DFT results

Within r2SCAN, a V_Sr^{×} center in alpha-strontium aluminate (lattice site 2a (0.25 0.99 0.49), μ_Sr at the Sr-rich limit) is found to have a formation energy of 10.75 eV.

A neutral V vacancy in BaAg2CuV2O8 (space group P-1) (site 2i at 0.33 0.67 0.37, V-rich) was studied in r2SCAN, where its formation energy equals 11.35 eV.